Calculated properties

According to rev-vdW-DF2, the reaction Sc(MeCp)2* + H* → Sc(MeCp)* + MeCpH* on Sc/Si-terminated ScSi(010) (axes c < a < b) (MeCpH: 1-methylcyclopentadiene) (remark: the saddle is only one stage's, and another may be higher; DFT didn't follow the whole path) has a length of the breaking Sc-C bond in the transition state of 2.44 angstrom, a d(C–H) at the transition state for the incipient bond of 1.47 angstrom, a magnitude of the imaginary frequency at the transition state in the rigid-slab approximation of 900 cm^-1, a q_ads(TS), net Bader charge of -0.91 e and a ZPE correction to the forward barrier of -0.07 eV.